DFT results

RuTa3 [P4/mmm], point defect Fe_Ru, 1 in every 8 substituted by v2-sregTM => density of states within about 0.4 eV of the Fermi level 0.545 states/eV per atom, spin polarisation near the Fermi level 6.24 %, net spin moment of the cell 0.751 μB, largest spin moment on one atom 1.359 μB
AlZn [P4/nmm], point defect Va_Al^0, cell size N_atoms = 32 by r²SCAN (remark: doubtful) => density of states within about 0.4 eV of the Fermi level 0.336 states/eV per atom
ZrNiCuAl [P-6m2], Ti substituting for Zr (8-fold site), 1 in 8 by r²SCAN => density of states within about 0.4 eV of the Fermi level 0.530 states/eV per atom
Ge5Si4C [Imm2], neutral Si-on-Ge antisite (site 2 of 5), 50-atom cell by PBEsol => density of states within about 0.4 eV of the Fermi level 0.099 states/eV per atom
Sn3In5Cu4 [I-42m] by BEEF-vdW => density of states within about 0.4 eV of the Fermi level 0.349 states/eV per atom
NiCo5Ge2Si4 [Pmm2], point defect Au_Ni, 1 in every 4 substituted by PBEsol => density of states within about 0.4 eV of the Fermi level 0.592 states/eV per atom, spin polarisation near the Fermi level -8.15 %, net spin moment of the cell 4.404 μB, largest spin moment on one atom 0.489 μB
AlGa2N2P [P63mc], point defect Sb_P, 1 in every 6 substituted by HSE06 => density of states within about 0.4 eV of the Fermi level 0.043 states/eV per atom
CrMoC [P3m1] by LDA => density of states within about 0.4 eV of the Fermi level 0.731 states/eV per atom
Al2GaCuRh2Hf3 [Cm], point defect Hf_Rh^0, cell size N_atoms = 27 by r²SCAN => density of states within about 0.4 eV of the Fermi level 0.442 states/eV per atom
CdHgOSe [Pca21] by r²SCAN => density of states within about 0.4 eV of the Fermi level 0.245 states/eV per atom
SnSi6CGe6 [Cm], Bi substituting for Ge (site 6 of 6), 1 in 18 by HSE06 => density of states within about 0.4 eV of the Fermi level 0.054 states/eV per atom
Ir5Co3Mo8 [Fmm2] by PBEsol => density of states within about 0.4 eV of the Fermi level 0.826 states/eV per atom, energy of mixing from MoIr and MoCo in the Pmma structure 13.97 meV/atom
CuAg2SiS4 [I-4], point defect Cu_Si^0, cell size N_atoms = 32 by HSE06 (remark: doubtful: the average over energy may be far from the value at the Fermi level itself, and can even change the other way) => density of states within about 0.4 eV of the Fermi level 0.470 states/eV per atom
Cu2YAs2 [P-3m1], point defect Va_Y^0, cell size N_atoms = 30 by r²SCAN => density of states within about 0.4 eV of the Fermi level 0.520 states/eV per atom
GaGeSb [R-3m] by SOGGA => density of states within about 0.4 eV of the Fermi level 0.133 states/eV per atom
ScY4S5 [I4/mmm], point defect Va_S^0 (next to 6 Y), cell size N_atoms = 50 by r²SCAN+SOC => density of states within about 0.4 eV of the Fermi level 0.471 states/eV per atom
Au7Pd2 [P-31m], point defect Ag_Au (next to 6 Au and 6 Pd), 1 in every 21 substituted by r²SCAN => density of states within about 0.4 eV of the Fermi level 0.336 states/eV per atom
Al3NiPt2Zr2Hf [Amm2] by r²SCAN+rVV10 => density of states within about 0.4 eV of the Fermi level 0.365 states/eV per atom
Ga2InZr2 [P4/mbm] by HSE06 => density of states within about 0.4 eV of the Fermi level 0.357 states/eV per atom, shear modulus (Hill average) 75.77 GPa, Young's modulus (Hill average) 186.3 GPa, elastic constant C11 189.9 GPa, elastic constant C12 82.63 GPa, elastic constant C13 76.56 GPa
Al3CuInMg2Ge2 [Amm2] by PBEsol => density of states within about 0.4 eV of the Fermi level 0.320 states/eV per atom, energy of mixing from Mg3CuAl3Ge2 and In3CuAl3Ge2 in the P-62m structure 13.23 meV/atom
RuCu3Ni5 [Imm2] by HSE06 (remark: doubtful: the cell isn't fully relaxed) => density of states within about 0.4 eV of the Fermi level 0.373 states/eV per atom, spin polarisation near the Fermi level -37.17 %, largest spin moment on one atom 1.650 μB, energy of mixing from RuNi8 and RuCu8 in the I4/mmm structure 34.21 meV/atom
Ti5Ca3SbO12 [Cm], near configuration by PBEsol => density of states within about 0.4 eV of the Fermi level 0.346 states/eV per atom, interaction energy of the pair (negative for attraction) -1.149 eV
Y4SiSeS2 [P2/m], point defect N_S (site 1 of 2), N doping level: 25% by LDA => density of states within about 0.4 eV of the Fermi level 0.323 states/eV per atom
Sr2ScPd7P3 [I-4m2], Y substituting for Sr, 1 in 4 by HSE12s => density of states within about 0.4 eV of the Fermi level 0.290 states/eV per atom